Simulation summary

r2SCAN meta-GGA run on α-SrSiO3 in C2/c finished: modulus of elasticity in shear = 44 GPa, elastic modulus (E) = 113 GPa
r2SCAN meta-GGA run on elemental tantalum in Im-3m, no. 229 finished: modulus of elasticity in shear = 66.4 GPa, elastic modulus (E) = 180 GPa [experiment: shear modulus 66.4 GPa, Young's modulus 180 GPa (bcc)]
r2SCAN+rVV10 run on theta-aluminum(III) oxide finished: modulus of elasticity in shear = 114 GPa, elastic modulus (E) = 288 GPa [experiment: Al2O3 (corundum, R-3c): shear modulus 163.2 GPa (298 K, isotropic average); Al2O3 (phase not stated): Young's modulus 400 GPa (bulk value)]
r2SCAN meta-GGA run on TaFeGe in Pnma finished: modulus of elasticity in shear = 87 GPa, elastic modulus (E) = 225 GPa